Computed values

ThNi5 (#191), +1.5% biaxial strain in the (0001) plane
functional: r2SCAN meta-GGA
average DOS within approximately ±0.2 eV of the Fermi level: 0.789 states/eV per atom
electron spin polarization in an energy window around E_F: -52.14 %
max. atomic spin moment m_s: 0.366 μB

In2B3N5 (#5)
functional: PET-MAD-S 1.6 (machine-learned potential)
lowest zone-center optical phonon frequency (negative if imaginary): 101.6 cm⁻¹

BAs, 2D sheet
functional: r2SCAN meta-GGA
remark: without LO-TO splitting
highest optical phonon frequency at Γ: 836 cm⁻¹

PbFI, 2D sheet, +0.75% biaxial strain in its plane
functional: SevenNet-l3i5 (machine-learned potential)
remark: without LO-TO splitting
highest optical phonon frequency at Γ: 251 cm⁻¹

rhombohedral Bi, -1.5% biaxial strain in the (0001) plane, other dimensions held
functional: r2SCAN meta-GGA
remark: without LO-TO splitting
highest optical phonon frequency at Γ: 116 cm⁻¹
expt.: unstrained Bi (rhombohedral, R-3m): highest zone-centre phonon = 90 cm⁻¹ (single crystal, 300 K, Raman scattering)

Zr2SiGe3N8 (Cm)
functional: PET-OMAD-S (machine-learned potential)
atomic volume: 11.0 Å3/atom

ordered Zr0.25Ti0.75O2 (#8), +3% uniaxial strain along [100], other dimensions held
functional: DFT (PBEsol)
calculated smallest direct gap: 2.615 eV

Sn2GeSe6, 2D sheet
functional: DFT (PBEsol)
hole eff. mass (directional harmonic avg.): 0.314 m₀

AgInSe2 (#166), +0.8% uniaxial strain along [1-100]
functional: DFT (PBEsol)
unit cell dimension c: 19.30 Å
crystallographic density D_x: 7.271 g/cm3
average distance from each atom to its closest neighbor: 2.784 Å
distance from indium to the closest atom in its first coordination shell: 2.791 Å
longest In–neighbour distance in the first coordination sphere: 2.801 Å
average transverse strain: -0.284 %
expt.: AgInSe2 (α-NaFeO2 type, R-3m): a = 3.947, c = 19.884 Å (300 K, high-pressure phase, metastable at 1 bar); unstrained AgInSe2 (chalcopyrite, I-42d): density = 5.81 g/cm³ (X-ray)

HfTeSe, 2D sheet
functional: MACE-MPA-0 (machine-learned potential)
mean 2D Young's modulus: 50.95 N/m

K2TaNbO6 (#123)
functional: mBJ
calculated smallest direct gap: 2.827 eV

Li3SbO4 (#31)
functional: DFT (PBEsol)
m_e*: 0.52 m₀